A gallium atom occupying a boron lattice site (Ga_B) (site 1 of 3) in B4 Mo2 Nb1 V1 [Amm2] (substitution level 1/12) was studied in r2SCAN+SOC, where its N(E) within ~0.4 eV of EF equals 0.419 states/eV per atom.
A neutral Al vacancy (site 1 of 6) in Al3NAsSb [Cm] (36-atom cell, from the pure elements) was studied in DFT-r2SCAN (remark: doubtful: it includes the strain energy of another functional's geometry), where its formation energy equals 1.36 eV.
the (110) Mo2 Nb1 V1 surface [Fm3̄m] (slab thickness = 8.8 Å) was studied in DFT-HSE06 (remark: doubtful: it includes the strain energy of another functional's geometry), where its E_surf equals 2.88 J m⁻².
Neutral interstitial hafnium (Hfᵢ) in Fe1 Ge2 Hf6 [P31m] (27-atom supercell, elemental reference states) was studied in optPBE-vdW (remark: doubtful: it includes the strain energy of another functional's geometry), where its formation energy equals 3.69 eV.
Ag1 Cu1 F8 Ti1 [P3m1] was studied in BLYP, where its N(E) within ~0.4 eV of EF equals 0.694 states/eV per atom, its spin polarisation of the electronic states near the Fermi level equals -31.91 % and its largest single-site spin moment (m_max) equals 0.478 μ_B.
Within DFT-PBEsol, Au substituting for Pt (site 3 of 5) in VPt12Pd3 [P4/mmm] (8.33% Au) is found to have a N(E) within ~0.4 eV of EF of 1.316 states/eV per atom.
Within DFT-PBEsol, C6 Fe1 Mn2 N6 [P3̄1m] is found to have an a of 5.859 Å and a c lattice constant of 6.460 Å.
A scandium atom occupying an indium lattice site (Sc_In) in chalcopyrite AgInS₂ (substitution level 1/8) was studied in DFT-HSE06, where its calculated largest energy gap near the Fermi level equals 1.772 eV and its calculated energy separation between the highest filled and lowest empty states equals 1.772 eV. As measured, undoped AgInS2 (chalcopyrite, I-42d) has a band gap of 1.9 eV (direct, at unspecified low temperature, electroreflectance).
Within DFT-r2SCAN, a (110)-oriented film of Ba3 Ga2 (thickness ≈ 12 Å) is found to have a N(E) within ~0.2 eV of EF of 0.800 states/eV per atom.
Al3 Cr1 Ge2 La3 [P31m] was studied in AM05, where its N(E) within ~0.4 eV of EF equals 0.439 states/eV per atom, its spin polarisation of the electronic states near the Fermi level equals -7.80 % and its largest single-site spin moment (m_max) equals 2.741 μ_B.
A titanium atom occupying a scandium lattice site (Ti_Sc) (site 2 of 3) in B-type Sc₂O₃ [C2/m] (substitution level 1/18) was studied in DFT-HSE06, where its calculated largest energy gap near the Fermi level equals 2.719 eV, its calculated energy separation between the highest filled and lowest empty states equals 2.419 eV, its net magnetic moment of the simulation cell (spin only) equals 1 μ_B and its largest single-site spin moment (m_max) equals 0.840 μ_B. In the lab, undoped Sc2O3 (Ia-3) shows a band gap of 5.7 eV.
the (100) Sc1 Te2 surface [Immm] (slab thickness = 11.7 Å) was studied in DFT-HSE06 (remark: doubtful: it includes the strain energy of another functional's geometry), where its E_surf equals 0.61 J m⁻².